We ran PBEsol on Hg4S2SnTe3 (No. 107) and found that its theoretical bandgap is 0.00 eV.

We ran LDA on Al2As3B4PSb2 (No. 8) (+1.5% uniaxial strain along [010]) and found that its theoretical bandgap is 0.47 eV.

When InScSe2 (No. 160) is calculated with HSE06, the theoretical bandgap is 0.52 eV.

When C6H6N2O2 (No. 33) (at 4 GPa) is calculated with r²SCAN+D3(BJ), the theoretical bandgap is 2.80 eV.

We ran rVV10 on C2Cl16Si6 (No. 2) (at 3 GPa) and found that its theoretical bandgap is 4.11 eV.

We ran LDA on Mo7V (No. 123) and found that its theoretical bandgap is 0.00 eV.

When PbPdS4 (No. 10) (on the lattice of PdSnS4) is calculated with LDA (remark: doubtful: it relaxed to a cell whose proportions differ from the given one's by over 8%), the theoretical bandgap is 0.00 eV.

When Cs2CdSnTeSe3 (Cmm2) is calculated with HSE06, the theoretical bandgap is 2.38 eV.